Calculated properties

Formula, Space group, Case, Theory, Remark, Result
Ni(CH₂CHCH₂)* dissociation to Ni(CH₂CHCH)* and H* on NiSi(010) with mixed Ni/Si termination (indexed with b < a < c), -, -, harmonic transition-state theory on rev-vdW-DF2, this method missed its lab check on barriers, log₁₀ of the forward rate constant kf (s⁻¹) at 200 °C 5.8; log₁₀ of the forward rate constant kf (s⁻¹) at 300 °C 7.0; log₁₀ of the forward rate constant kf (s⁻¹) at 400 °C 7.9; base-10 logarithm of the per-site reverse rate constant in s⁻¹ at 300 °C and unit coverages 8.2
w-AlN, -, "Hf-for-Al substitution adjacent to an O-for-N substitution, charge -1, spin 1/2, about Cs symmetry, nucleus: Al with 4 N at 1.88 to 1.89 Å, 5.32 Å from the atom with the most spin, mean of 2 alike", HSE, the isotropic part lacks core polarization, smallest-magnitude principal value of the ²⁷Al hyperfine tensor 17.9 MHz; ²⁷Al principal hyperfine constant Aii (middle in magnitude) 18.0 MHz; largest-magnitude principal value of the ²⁷Al hyperfine tensor 21.7 MHz
GaAs (F-43m) with Pb replacing 1.56% of the Ga atoms (3.4×10²⁰ cm⁻³), -, "neutral dopants in a periodic supercell, undoped r2SCAN lattice parameters, without SOC", TASK on r2SCAN geometries, not checked against measurements; the conduction band edge is ill-defined, shift upon doping of the lowest component of the split minority-spin CBM -0.276 eV; minority-spin spectral weight of the lowest CBM sublevel 23 %; shift of the second-lowest minority-spin CBM-derived level upon doping 0.035 eV; spectral weight of the second-lowest-energy component of the split conduction band minimum in the minority-spin channel 75 %
non-crystalline In–Ga–Zn oxide with [In]:[Ga]:[Zn] = 1:3:6, -, "O atom (bonded to 2 Ga and 1 Zn; 3.44 Å from the defect) at an O vacancy holding one H (charge -1; as H on metal; the missing O was bonded to 1 Ga and 3 Zn; nearest metals Ga at 1.8 Å, Zn at 2.0 Å, Zn at 2.0 Å, Zn at 2.6 Å and In at 3.3 Å)", HSE06 on r2SCAN geometries, "such values missed their lab check; a learned potential made the glass; it may ionize in a larger cell; metals trap two of the electrons, and in HSE06 such forms are almost never as stable as charge +1", ¹⁷O C_Q 4.85 MHz
zinc-blende InP, "F-43m, No. 216", "Pt-for-In substitution, M_tot = 2 μ_B at q = +1, M_tot = 3 μ_B at q = 0", r²SCAN, "the spin is unsure; such barriers missed their lab check, and real ones can be far lower", "electron capture barrier Eb (classical, CCD, initial charge state q = +1) 0.84 eV; Marcus barrier for conduction-band electron capture by the +1 charge state 1.26 eV; Marcus barrier height for hole trapping at the defect with charge 0 0.03 eV"
CF adsorbed on Rh(100), -, -, rev-vdW-DF2, this method missed its lab check, "ΔEf (vs. CH₄(g), HF(g), H₂(g)) 0.91 eV"
hydroxylated m-HfO₂(-111) with 2.3 terminal and 2.3 bridging OH groups per nm², -, "band of the Si-O stretch of O bonded to three Hf and Si (mixed with the Hf-O stretch of O bonded to Hf and Si; one mode per cell) at the reacting site after the step O-H* + Si(nPr)Cl3 → O-Si(nPr)Cl2* + HCl, 1.3 nm² supercell", rev-vdW-DF2, such values missed their lab check in r2SCAN+rVV10; the product may have lower forms, wave number (harmonic) 561 cm^-1
luzonite Ga3AlAs4, P-43m, "B on Ga's site, an ordered alloy", DD-RSH-CAM, -, only thermodynamically stable charge state 0.00 e
Mo-site Re next to a Se-site O in an unsupported 2H-MoSe₂ monolayer, -, -, dielectric-dependent range-separated hybrid r2SCAN, a charge is only barely stable, favored charge state with the Fermi energy at the gap centre 1 e; most positive stable charge state 1 e; lower limit of the stable charge-state range -1 e
polar orthorhombic (Pca21) HfO2 with Lu on 6.25% of the cation sites and compensating vacancies on 1.56% of the O sites, -, "(001) film at -2% biaxial strain, one quasi-random Hf30Lu2O63 cell, single domain, axis 1 the long one and 3 along the polarization as counted from fluorite", r2SCAN+rVV10, not checked against measurements, piezoelectric constant e33 -0.76 C/m²; piezoelectric constant e31 -0.68 C/m²; piezoelectric constant e32 -1.40 C/m²; piezoelectric constant e15 0.01 C/m²; piezoelectric constant e24 0.75 C/m²
V_N–H pair near the Si₃N₄/GaN heterointerface on the polar faces, -, "N-face (000-1) GaN/a-Si₃N₄ interface 2, 1.4 Å into the Si₃N₄", r²SCAN, one site in one model; shallow levels aren't counted; the passivant doesn't stay bonded at the defect; its depth differs with its charge, thermodynamically stable charge state for EF at the GaN valence band maximum 2 e; stable charge state at the CBM of GaN 0.00 e
adsorbate-free Cu (111) facet, -, "surface Cu atom (bonded to 9 Cu, and to Pt of the adsorbate; 0.1 Å above the adsorbate-free surface's top heavy atom; one of 3 alike) beside the adsorbed product of the step Pt(MeCp)Me3 → Pt(MeCp)Me2* + Me*, at a coverage of 1.14/nm²", r2SCAN+rVV10, the product may have lower forms, smallest bonded Cu–Cu distance 2.48 Å; largest bonded Cu–Cu distance 2.57 Å; surface–adsorbate Cu–Pt bond length 2.69 Å
hydrogen-terminated GaN(000-1) surface, -, "reaction CH3(g) + H* → CH4(g) (abstraction by a radical) at a surface N atom, 3/4 ML H, 1.05 nm² supercell", transition-state theory on rev-vdW-DF2//r2SCAN+rVV10, r2SCAN+rVV10 missed its lab check on barriers, "log₁₀ of the rate of crossing the barrier from the gas, per free site, in s⁻¹, at p = 1 Torr and T = 700 °C 3.3; log₁₀ of the rate of crossing the barrier from the gas, per free site, in s⁻¹, at p = 1 Torr and T = 900 °C 3.5; log₁₀ of the rate of crossing the barrier from the gas, per free site, in s⁻¹, at p = 1 Torr and T = 1100 °C 3.6"
single sodium adatom on a bare InAs(110) surface, -, -, r2SCAN+rVV10, this method missed its lab check on barriers; a lower route may have been missed, hopping barrier along the easiest diffusion direction 0.317 eV
O vacancy with 2 N in place of 2 O beside it near the interface of orthorhombic Hf0.5Zr0.5O2(100) on amorphous Al2O3, -, 0.7 Å from interface 1 on the amorphous Al₂O₃ side, HSE, one site in one model, "net spin moment of the cell at charge -1 1 μB; largest atomic Hirshfeld spin population, on Hf, charge state -1 0.33 μB"
(101) surface of α-cristobalite SiO₂ with 4.9 Q³ silanols/nm², -, "band of the torsion of OH bonded to Si (mixed with the bend of OH bonded to Ru; the higher in wavenumber of 2 such; one mode per cell) at the reacting site after the step O-Ru(C5H5)(CO)2* + H2O → O-Ru(OH)(CO)2* + CpH (earlier: RuCpEt(CO)2 binds at O-H and loses Et as C2H6), 1.6 nm² supercell", r2SCAN+rVV10, such values missed their lab check in r2SCAN+rVV10; the product may have lower forms, wave number (harmonic) 1033 cm^-1; harmonic wavenumber ν̃ of the deuterated analogue (D instead of H) 745 cm^-1
Ti₂N, "P4₂/mnm, #136", "I interstitial defect (Iᵢ), I2 partial pressure of 1 bar, provided no compound precipitates", r²SCAN, "not checked against measurements; the lowest interstitial has a host atom off its site, which may take a high barrier to reach; in the undisturbed crystal it would dissolve less, bind to vacancies more strongly and perhaps move faster; the small cell strains the interstitial, raising its energy", base-10 logarithm of the solid solubility of iodine at 100 °C in atoms per matrix atom -97.7; base-10 logarithm of the solid solubility of iodine at 400 °C in atoms per matrix atom -56.3; base-10 logarithm of the solid solubility of iodine at 800 °C in atoms per matrix atom -37.0
"4H-SiC(0001), with one H on each top Si atom, after replacing 12.2 H per nm² by Cl", -, "reaction H(surface) + 1/2 Cl2(g) → Cl(surface) + 1/2 H2(g), 0.98 nm² cell", HSE06//r2SCAN+rVV10, "r2SCAN+rVV10 missed its lab check on metals; a rebuilt layer, which a real surface needn't reach; on the hexagonally stacked one of this polytype's two terraces", mean ΔE_rxn from zero up to this coverage -1.19 eV
gas-phase ligand exchange Mo(CH2CHCH2)Cp(CO)2 + Al(CH3)3 → Mo(CH3)Cp(CO)2 + Al(CH2CHCH2)(CH3)2, -, -, ωB97X-D3(BJ), -, ΔS_rxn at 298 K and 1 bar 23.7 J/(mol K); ΣZPE(products) − ΣZPE(reactants) -3.0 kJ mol⁻¹
ZrHfO₄, "Pc, No. 7", "La-for-Hf substitution adjacent to an Y-for-Hf substitution, polar orthorhombic phase, Hf and Zr in alternate (001) planes, charge -1, spin 1/2, about C1 symmetry, nucleus: Y with 8 O at 2.15 to 2.94 Å, part of the defect, 2.22 Å from the atom with the most spin", DD-PBE0 on HSE06 geometries, this charge is never the stable one; the isotropic part lacks core polarization, ⁸⁹Y Fermi contact coupling a_iso 7.40 MHz; anisotropic ⁸⁹Y hyperfine parameter b (A∥ = a + 2b) -0.48 MHz
Al₃Ni₂, "P-3m1, No. 164", "P interstitial, most stable configuration, P on the site of a displaced Al atom, 6 Ni and 4 Al neighboring P, host Al left off lattice positions", r²SCAN, -, minimum P-Ni distance 2.24 Å; minimum P-Al distance 2.65 Å; P offset from the closest perfect-lattice Al position (a vacancy) 0.33 Å
amorphous Ga-Zn oxide (Ga:Zn = 5:1), -, "Zn atom (with a share of the trapped electrons; neighbours O at 1.91, 1.99 and 2.16 Å; nearest metal Ga at 2.34 Å; 2.56 Å from the defect) at interstitial H (charge -1; as a hydroxyl; nearest metals Zn at 2.5 Å, Ga at 2.5 Å, Zn at 2.6 Å, Ga at 2.8 Å and Ga at 3.0 Å)", r2SCAN ΔSCF, "not checked against measurements; a learned potential made the glass; metals trap two of the electrons; without the cell's charged background, about 0.2 eV higher per unit of positive charge", Zn 2p BE shift vs. mean Zn BE of the defect-free film -0.68 eV
zinc-blende BN, -, "O-for-N substitution adjacent to a S-for-N substitution, charge 0, atom: S with 4 B at 1.80 to 1.92 Å, part of the defect", r2SCAN ΔSCF, "such values missed their lab check, which had only other elements", "S 2p BE shift referenced to the sulfur-on-nitrogen defect with charge +1 -0.82 eV; S 2p BE shift due to initial-state effects, relative to the S-on-N defect at q = +1 -0.72 eV; S 2p XPS shift due to final-state effects (referenced to sulfur substituting for nitrogen in the +1 charge state) -0.10 eV"
Li on W's site in amorphous W36Si14N50, -, mean over sites, PBEsol on r2SCAN geometries, not checked against measurements; a learned potential made the glass; the glass settled further at some sites; sites were chosen for an easy hop of the host's atom, hopping barrier to a neighbouring vacant W site 0.36 eV